Computed values

Within PBEsol+SOC, Rh substituting for Ag in delafossite AgInO2 (space group R-3m) (1 in 7) is found to have a net spin moment of the cell of 1.988 μB, a largest spin moment on one atom of 1.388 μB and a largest orbital moment on one atom, in size of 0.295 μB.

Neutral interstitial H in CsAgC$_{2}$ (space group P4$_{2}$/mmc) (cell size N$_{atoms}$ = 32) was studied in r²SCAN, where its net spin moment of the cell equals 1 μB and its largest spin moment on one atom equals 0.222 μB.

Within vdW-DF-cx, Cd substituting for W in SrWO4 (space group C2/c) (1 in 4) is found to have a net spin moment of the cell of 4 μB and a largest spin moment on one atom of 0.826 μB.

A Na-on-Ca substitution in CaMnF$_{6}$ (space group Fm$\bar{3}$m) (substitution level 1/4) was studied in PBEsol+SOC, where its net spin moment of the cell equals 11 μB, its largest spin moment on one atom equals 2.668 μB and its largest orbital moment on one atom, in size equals 0.119 μB.

Within r²SCAN, a neutral K vacancy in KCrSeTe (space group R3m) (cell size N$_{atoms}$ = 28) (remark: doubtful: the moment doesn't fit the electron count, so bands are partly filled on this k-mesh) is found to have a net spin moment of the cell of 20.44 μB and a largest spin moment on one atom of 3.233 μB.

Ti substituting for Cd in wurtzite CdSe (space group P63mc) (25% Ti) was studied in DD-RSH-CAM, where its net spin moment of the cell equals 2 μB and its largest spin moment on one atom equals 1.670 μB.

Within PBEsol+U, Mo substituting for In in hexagonal InGaO3 (space group P63/mmc) (1 in 6) is found to have a net spin moment of the cell of 3.001 μB and a largest spin moment on one atom of 2.630 μB.

Within DD-r2SCANH, a Ge-on-In substitution (site 2 of 2) in In$_{2}$GaAl$_{3}$P$_{6}$ (space group Pm) (substitution level 1/4) (remark: doubtful) is found to have a net spin moment of the cell of 0.000 μB and a largest spin moment on one atom of 0.000 μB.

A N-on-O substitution (site 1 of 3) in SnGa$_{2}$O$_{4}$ (space group Ama2) (substitution level 1/24) was studied in r2SCAN+rVV10, where its net spin moment of the cell equals 1 μB and its largest spin moment on one atom equals 0.372 μB.

Within WC, neutral antisite Ga on the As sublattice in In$_{3}$GaP$_{3}$As (space group Amm2) (cell size N$_{atoms}$ = 32) (remark: doubtful) is found to have a net spin moment of the cell of 0.393 μB and a largest spin moment on one atom of 0.035 μB.

A Fe-on-Zr substitution in reidite (zirconium(IV) silicate) (space group I4$_{1}$/a) (substitution level 1/8) was studied in PBEsol+SOC (remark: doubtful: the moment doesn't fit the electron count, so bands are partly filled on this k-mesh), where its net spin moment of the cell equals 4.443 μB, its largest spin moment on one atom equals 3.892 μB and its largest orbital moment on one atom, in size equals 0.018 μB.

Within LDA, neutral interstitial H in CsRb$_{2}$BiF$_{6}$ (space group R3) (cell size N$_{atoms}$ = 40) (remark: doubtful) is found to have a net spin moment of the cell of 0.000 μB and a largest spin moment on one atom of 0.000 μB.

Within r2SCAN+rVV10, Cd substituting for Li in K5LiSb2 (space group R-3m) (1 in 4) (remark: doubtful) is found to have a net spin moment of the cell of 0.250 μB and a largest spin moment on one atom of 0.019 μB.

A Ni-on-Zn substitution in chalcopyrite zinc germanium diarsenide (6.25% Ni substitution) was studied in LDA (remark: doubtful), where its net spin moment of the cell equals 0.154 μB and its largest spin moment on one atom equals 0.060 μB.

A Cu-on-Al substitution in 3R-silver aluminium oxide (substitution level 1/7) was studied in OFR2, where its net spin moment of the cell equals 2 μB and its largest spin moment on one atom equals 0.859 μB.

A neutral Ca vacancy in CaHfO3 (space group Imma) (30-atom cell) was studied in vdW-DF, where its net spin moment of the cell equals 2 μB and its largest spin moment on one atom equals 0.620 μB.

A Cs-on-Ba substitution in BaMgLaRuO$_{6}$ (space group I$\bar{4}$) (substitution level 1/4) was studied in LDA (remark: not the ground state), where its net spin moment of the cell equals 10.91 μB and its largest spin moment on one atom equals 1.624 μB.

Within WC, a neutral F vacancy in Cs$_{3}$RhF$_{6}$ (space group R$\bar{3}$) (cell size N$_{atoms}$ = 30) is found to have a net spin moment of the cell of 1 μB and a largest spin moment on one atom of 0.789 μB.

Within revTPSS, a neutral B interstitial in BaBAsO5 (space group P3121) (24-atom cell) is found to have a net spin moment of the cell of 1 μB and a largest spin moment on one atom of 0.276 μB.

Within r²SCAN, a vanadium-on-Ti substitution (site 1 of 2) in TiSi$_{3}$C$_{4}$ (space group P3m1) (25% V substitution) is found to have a net spin moment of the cell of 1 μB and a largest spin moment on one atom of 0.649 μB.

Within MS-PBEl, Ga substituting for Mg in MgO (space group Fm-3m) (3.7% Ga) (remark: doubtful) is found to have a net spin moment of the cell of 0.999 μB and a largest spin moment on one atom of 0.393 μB.

A Sb-on-Sn substitution in CoB$_{2}$SnO$_{6}$ (space group R$\bar{3}$) (substitution level 1/4) was studied in HLE17, where its net spin moment of the cell equals 11 μB and its largest spin moment on one atom equals 2.690 μB.

Within r²SCAN, a Li-on-Ni substitution (6-fold site) in Ni$_{2}$Mo$_{3}$O$_{8}$ (space group P6$_{3}$mc) (substitution level 1/4) is found to have a net spin moment of the cell of 7 μB.

An As-on-S substitution (next to 3 Cd) in PbCd$_{3}$S$_{4}$ (space group Pm) (substitution level 1/16) was studied in r²SCAN, where its net spin moment of the cell equals 1 μB and its largest spin moment on one atom equals 0.270 μB.